| formula | space group | case | theory | remark | result |
|---|---|---|---|---|---|
| S adsorbed on Al/Ru-terminated RuAl(110) | - | S at its most stable site, 1.3 atoms/nm² | rev-vdW-DF2 | - | largest displacement of a host atom 0.12 Å; strain energy of the host lattice 0.14 eV |
| Na2Si2O5 in the amorphous state | - | reaction Na-O + H2 → Na-H + H-O of one molecule with one Na-O bond, at one 2.34 Å bond picked for a low transition state and for a low product, with the attacked Na bonded to 4 O, and the leaving O to 1 Si and 3 Na at angles of 101°, 104° and 135° to the bond | transition-state theory on r²SCAN+rVV10 | not checked against measurements; a learned potential made the glass; other bonds change too; may be several orders of magnitude too high; the search is unsure in glasses with a metal; the attacked bond doesn't fully break; no tunnelling or back reaction | log10 of the rate constant in s⁻¹ (once the molecule is beside the bond, 25 °C) -6.0; log10 of the rate per bond in s⁻¹ (in equilibrium with the gas at 1 bar, 25 °C) -10.4 |
| amorphous InGaZnO4 of low density (4.75 g/cm³) | - | O atom (neighbours Zn at 2.03 Å (which has 5 O), In at 2.04 Å (4 O), In at 2.13 Å (5 O); 2.52 Å from the defect) at an O vacancy (charge +2; the missing O was bonded to 3 In; nearest metals In at 2.2 Å, In at 2.3 Å, In at 2.6 Å, Ga at 3.3 Å and Zn at 3.7 Å), 1 eV broadening, energy scale calibrated to ZnO's measured peak | LAK with a full core hole on r²SCAN geometries | such values missed their lab check; a learned potential made the glass; includes a lasting rearrangement of the glass | peak energy of the O K-edge absorption (5th of 5 peaks) 543.0 eV |
| bilayer of α-In2Se3-type Al2Te3, upper layer fourfold side up and lower layer fourfold side down, sliding from AbBcA BaCcB to AbBcA CbAaC stacking | - | sites labeled bottom to top, uppercase for anions and lowercase for cations | rev-vdW-DF2 | not checked against measurements | lattice constant (fixed at the lone layer's) 4.094 Å; change in the electrostatic potential step (vacuum above minus below) -113.0 mV; switchable 2D polarization (half the magnitude of the change in the vertical dipole per area) 0.500 pC/m; 2D elastic constant C11 of one layer 76.6 N/m; 2D elastic constant C12 of one layer 26.4 N/m |
| chlorinated α-Al2O3(0001), with 5.1 terminal Cl and 5.1 bridging OH per nm² | - | reaction O-H* + HfCl4 → O-HfCl3* + HCl (first ligand exchange), 1.37 nm² cell | rev-vdW-DF2//r²SCAN+rVV10 | not checked against measurements | adsorption energy before reaction (negative if bound) -0.29 eV; reaction energy (from the separated reactants to the separated products) 1.32 eV; reaction energy (from the separated reactants to the separated products, at the best site found) 0.91 eV; reaction energy (from the separated reactants to the adsorbed products, before desorption) 1.58 eV |
| cubic cadmium telluride | - | H_i–In_Cd complex, charge 0, C3v symmetry, atom: the defect's H, with 1 In as neighbours | r2SCAN meta-GGA | - | on-site force constant (stiffest axis, with all other atoms held) 9.47 eV/Å²; on-site force constant (middle axis, with all other atoms held) 1.16 eV/Å²; on-site force constant (softest axis, with all other atoms held) 1.15 eV/Å²; harmonic zero-point energy with H less that with D 49 meV |
| h-boron nitride | #194 | B_N–Al_B complex, at the measured lattice, charge +3, spin 1/2, about Cs symmetry, nucleus: N with 3 B at 1.52 Å and 1 Al at 1.98 Å, 4.0 Å from the atom with the most spin | r²SCAN on HSE06 geometries | in a test radical the isotropic part was over 25% off the all-electron value | isotropic ¹⁴N hyperfine coupling a 10.7 MHz; axial ¹⁴N hyperfine coupling b (A∥ = a + 2b) 1.09 MHz |
| bare monoclinic WO3 (001) slab | - | band of the W-O stretch of O bonded to Hf and W (one mode per cell) at the reacting site after the step HfCl4 → HfCl3* + Cl*, cell area 1.1 nm² | rev-vdW-DF2 | the product may have lower forms | mean length of the stretching bonds 1.819 Å |
| reaction iPr-dad* → 2 CH3CH(CH3)NCH* on Al-terminated NiAl(100) | - | iPr-dad: 1,4-diisopropyl-1,4-diazabutadiene | RPBE//rev-vdW-DF2 | not checked against measurements | reaction energy (each species adsorbed separately) -1.03 eV |
| In-Ga-Zn oxide (amorphous, 4:2:3 metal atomic ratio) | - | Zn atom (neighbours O at 1.94, 1.95, 1.98 and 2.35 Å; nearest metal Ga at 2.87 Å; 1.92 Å from the defect) at an O vacancy with one H 3.1 Å away (charge 0; as H on metal; the missing O was bonded to 1 In, 1 Ga and 2 Zn; the metals nearest to the vacant site are Zn at 1.9 Å, In at 2.2 Å, In at 2.4 Å, Ga at 2.7 Å and Ga at 3.4 Å) | HSE06 on r²SCAN geometries | not checked against measurements; a learned potential made the glass; it may ionize in a larger cell; the isotropic part lacks core polarization; this form is never the stable one in HSE06 | isotropic ⁶⁷Zn hyperfine coupling 78.4 MHz; principal ⁶⁷Zn hyperfine value (smallest in size) 74.7 MHz; principal ⁶⁷Zn hyperfine value (middle in size) 75.8 MHz; principal ⁶⁷Zn hyperfine value (largest in size) 84.8 MHz |
| α-cristobalite SiO2(101) with 4.9 single silanols per nm² | - | reaction Al-O-H* + SiMe3(NMe2) → Al-O-SiMe3* + HNMe2 (next cycle's ligand exchange; following O-H* + AlMe3 → O-AlMe2* + CH4 and then O-AlMe2* + H2O → O-AlMe(OH)* + CH4 and then O-AlMe(OH)* + H2O → O-Al(OH)2* + CH4; the grafted Al is bonded to one O and one OH of the surface), 1.63 nm² cell | HSE06-D3(BJ)//r²SCAN+rVV10 | the saddle covers only a later part of the step; the starting surface has a lower form | theoretical gap of the thin slab with its surface states (at the transition state) 4.69 eV |
| N(CH3)4⁺-assisted Si–N cleavage by aqueous OH⁻ in the Si(CH2SiH3)(OH)2-NHSiH3 model of SiCN | - | with 3 extra water molecules treated explicitly, 1 mol L⁻¹ preassembled etchant, via an associative pathway | ωB97M-V/SMD//B3LYP-D4 | this method missed its lab check; ωB97M-V's Si-N barriers are far below those from measured etch rates | Gibbs energy barrier at 25 °C (largest rise from the reactants or any minimum reached first) 67.3 kJ/mol; log10 of the Eyring rate per bond in s⁻¹ (25 °C, 1 mol/L of preassociated etchant) 1.0 |
| monoclinic hafnia | #14 | Nb_Hf–F_O complex, charge 0, spin 1, on the O site with 3 Hf at a mean 2.08 Å, about C1 symmetry, nucleus: Hf with 7 O at 2.04 to 2.26 Å, 3.33 Å from the atom with the most spin | DD-PBE0 on HSE06 geometries | hardly checked against measurements for such a metal; the isotropic part lacks core polarization | isotropic ¹⁷⁷Hf hyperfine coupling a 3.65 MHz; axial ¹⁷⁷Hf hyperfine coupling b (A∥ = a + 2b) -0.10 MHz |
| tetragonal N2TaTi | #141 | Fe_i, ordered phase of the alloy | r2SCAN meta-GGA | - | Bader charge of Fe 0.19 e; magnetic moment of Fe 0 μB; relaxation volume 16.2 Å³; shortest Fe-N distance 1.86 Å; shortest Fe-Ti distance 1.94 Å |
| wurtzite GaN | P63mc | In on Ga's site next to interstitial Be, charge +2, atom: Be with 3 N at 1.63 to 1.67 Å and 5 Ga at 2.24 to 2.57 Å, part of the defect | PBEsol ΔSCF on r²SCAN geometries | such values missed their lab check, which had only other elements | core-level Be 1s binding-energy shift (relative to Be on Ga's site at charge -1) 2.48 eV |
| cubic Rh (rhodium metal) | #225 | Pd randomly substituted for Rh, 25.0 defects per 100 lattice sites | DFT (PBEsol) | - | root-mean-square displacement of the atoms from their lattice sites 0.03 Å; largest principal strain against the perfect crystal at equal volume (in any cell, uncertain by up to 2 points) 0.1 % |